First-principles data

Formula	Functional	Remark	Allen–Feldman thermal conductivity κAF at room temperature [W m⁻¹ K⁻¹]	Thermal diffusivity α at room temperature [mm²/s]
amorphous Si–Ca–O–N (26.7 at.% Si, 13.8 at.% Ca, 44 at.% O and 15.5 at.% N)	r²SCAN+rVV10	a learned potential made the glass; this method failed its lab check; its conductivities tend to be low	0.895	0.441
amorphous Al61Zr32Nb7 oxide	r²SCAN+rVV10	a learned potential made the glass; this method failed its lab check; its conductivities tend to be low	1.14	0.458
amorphous Ta–Te–O (8.6 at.% Ta, 23.3 at.% Te and 68.1 at.% O)	r²SCAN+rVV10	a learned potential made the glass; this method failed its lab check; its conductivities tend to be low	0.549	0.263
amorphous Si73Ba17Ge10 oxide	r²SCAN+rVV10	a learned potential made the glass; this method failed its lab check; its conductivities tend to be low	0.688	0.395